DFT results

* initially clean buckled-dimer Si(100)-p(2×2) with 10.2 Cl atoms added per nm², one impact of a neutral 25 eV Ar atom, incident along the normal, aimed at a point 0.1 Å from the highest Si atom, on a line that passes 1.85 Å from Cl 1.0 Å above the top and 0.10 Å from Si at the top, slab at 0 K, depths below the host's highest atom, negative above it: r2SCAN molecular dynamics (remark: one trajectory, not a mean) rise in potential energy 1.2 fs into the simulation -0.02 eV, rise in potential energy 7.1 fs into the simulation 0.10 eV, rise in potential energy 13.1 fs into the simulation 1.02 eV, rise in potential energy 19.2 fs into the simulation 4.73 eV, rise in potential energy 26.5 fs into the simulation 12.77 eV, rise in potential energy 30.4 fs into the simulation 15.33 eV
* clean Si(001)-2×1, reaction PH3(g) → PH2* + H* (dissociative adsorption) at neighbouring atoms of two dimers in one row (bare Ge and bare Ge), 2.36 nm² cell: RPBE//r2SCAN+rVV10 (remark: r2SCAN+rVV10 missed its lab check on barriers; a higher saddle may lie on the way; the path was followed in a higher electronic state) ETS − E(separated reactants) 0.42 eV, reverse reaction barrier 1.07 eV